Computed values

Task: estimate the DFT (PBEsol) result for Au2CoPb8Pd6Zr8(110) [P-42m, no. 111].
Answer: surface energy γ 1.40 J m⁻²

Q: What does r²SCAN+rVV10 give for AsSbSnZn(11-23) [R3m, no. 160]?
A: The surface energy γ is 0.62 J m⁻².

Task: estimate the r²SCAN+rVV10 result for BiCdNa(10-12) [P6_3mc, no. 186].
Answer: surface energy γ 0.56 J m⁻²

Q: What does DFT (r2SCAN) give for MoSi(111) [P2_13, no. 198]?
A: The surface energy γ is 2.33 J m⁻².

Task: estimate the DFT (r2SCAN) result for Be2IrMn(100) [Fm-3m, no. 225].
Answer: surface energy γ 2.34 J m⁻²

Task: estimate the DFT (r2SCAN) result for the (100) surface of Zr4PtSi4 [Amm2].
Answer: surface energy γ 1.85 J m⁻²

Q: What does DFT (r2SCAN) give for AcAg3O6Sc2(10-10) [P6_3/mcm, no. 193]?
A: The surface energy γ is 0.87 J m⁻².

Q: What does DFT (r2SCAN) give for the (10-12) surface of TiCrSn4 [P6222]?
A: The surface energy γ is 0.91 J m⁻².

Q: What does DFT (PBEsol) give for Pt5ScV4(111) [P4/m, no. 83]?
A: The surface energy γ is 2.58 J m⁻².

Task: estimate the DFT (r2SCAN) result for K11O16P4Rb3Se3(1-11) [P1, no. 1].
Answer: surface energy γ 0.32 J m⁻²

Task: estimate the r²SCAN+rVV10 result for CHA-type silica(10-11).
Answer: surface energy γ 1.04 J m⁻²
In the lab, SiO2 (quartz, P3121) shows a surface energy of 0.5 J/m² ((10-11) face, 77 K).

Task: estimate the r²SCAN+rVV10 result for the (100) surface of K2PrCl5 [Pnma].
Answer: surface energy γ 0.32 J m⁻²

Task: estimate the DFT (r2SCAN) result for the (001) surface of Be4BP [Pnma].
Answer: surface energy γ 1.06 J m⁻²

Q: What does r²SCAN+rVV10 give for Nb3Te4(10-10) [P6_3/m, no. 176]?
A: The surface energy γ is 0.66 J m⁻².

Q: What does DFT (r2SCAN) give for the (111) surface of CeSm2Ru2 [C2/c]?
A: The surface energy γ is 0.96 J m⁻².

Q: What does r²SCAN+rVV10 give for Rb3SbTe4(001) [Pnma, no. 62] (remark: may be polar)?
A: The surface energy γ is 0.30 J m⁻².

Q: What does DFT (r2SCAN) give for the (112) surface of Mn2FeRu [I4/mmm]?
A: The surface energy γ is 2.08 J m⁻².

Q: What does DFT (r2SCAN) give for GaLi5S4(10-12) [P3_121, no. 152]?
A: The surface energy γ is 0.38 J m⁻².

Q: What does DFT (r2SCAN) give for C2N7NbTa2Zr6(0001) [P6_3mc, no. 186]?
A: The surface energy γ is 2.83 J m⁻².

Task: estimate the DFT (r2SCAN) result for CuGaMn2(212) [P4/mmm, no. 123].
Answer: surface energy γ 1.54 J m⁻²

Task: estimate the DFT (r2SCAN) result for Be2CO4(101) [I-42d, no. 122].
Answer: surface energy γ 0.88 J m⁻²

Task: estimate the r²SCAN+rVV10 result for the (110) surface of AgSbSe [P21/c].
Answer: surface energy γ 0.35 J m⁻²

Task: estimate the DFT (r2SCAN) result for InSnTa2V4(103) [P4/mmm, no. 123].
Answer: surface energy γ 2.15 J m⁻²

Q: What does DFT (r2SCAN) give for FeGeSiY(010) [Cmcm, no. 63]?
A: The surface energy γ is 1.29 J m⁻².

Task: estimate the r²SCAN+rVV10 result for GeLiTe2(01-12) [R-3m, no. 166].
Answer: surface energy γ 0.40 J m⁻²

Q: What does DFT (r2SCAN) give for the (110) surface of Ti3Mn8Sn5 [Pm-3m]?
A: The surface energy γ is 1.09 J m⁻².

Task: estimate the DFT (r2SCAN) result for the (10-14) surface of Mn3Pd [R-3m].
Answer: surface energy γ 1.65 J m⁻²

Task: estimate the DFT (r2SCAN) result for AlFeMn2Ti2(001) [Cmcm, no. 63].
Answer: surface energy γ 1.95 J m⁻²

Q: What does DFT (r2SCAN) give for AsGaNi2(001) [Pmn2_1, no. 31] (spin polarisation off)?
A: The surface energy γ is 1.36 J m⁻².

Q: What does DFT (r2SCAN) give for the (114) surface of Ca2MnAl3 [C2]?
A: The surface energy γ is 1.07 J m⁻².

Task: estimate the DFT (r2SCAN) result for S6TaV(010) [P-1, no. 2] (remark: perhaps lowered by a distortion).
Answer: surface energy γ 0.11 J m⁻²

Q: What does r²SCAN+U give for GeMnO4Zn(100) [Pnma, no. 62]?
A: The surface energy γ is 0.90 J m⁻².